1. MgTaNbO6 [P2_12_12], at 600 kelvin: r2SCAN meta-GGA cubic anharmonic force as a percentage of the harmonic force at classical thermal displacements 19, percentage contribution of four-phonon processes to the scattering of heat-carrying phonons 6, wave-like tunneling share of κL in percent 26